DFT results

1. V<sub>2</sub>Sn<sub>3</sub>Se<sub>10</sub> (vanadium tin selenide) (space group C2/m, monoclinic): rVV10 volume per atom 25 A^3/atom